First-principles data

DFT (r2SCAN) run on monoclinic Ga3AlN3Sb (space group #8), +2.4% biaxial strain parallel to (001) finished: total energy per atom referenced to zero strain = 8.695 meV per atom, avg. in-plane stress (+ = tension) = 3.920 GPa
DFT-PBEsol run on orthorhombic LaMoN3 (space group #26), uniaxial strain ∥ [010]: +1.6% finished: total energy per atom referenced to zero strain = 2.117 meV per atom, uniaxial normal stress (compression negative) = 3.127 GPa
DFT-PBEsol run on orthorhombic ordered In0.8Ga0.2P0.2As0.8 (space group #44), uniaxial [010] strain of -2.4%, laterally clamped finished: total energy per atom referenced to zero strain = 5.133 meV per atom, uniaxial normal stress (compression negative) = -2.654 GPa
PET-MAD-S 1.6 (machine-learned potential) run on tetragonal Ti6Ga2C (space group #123), uniaxial strain ∥ [001]: +2% finished: total energy per atom referenced to zero strain = 1.550 meV per atom, uniaxial normal stress (compression negative) = 1.645 GPa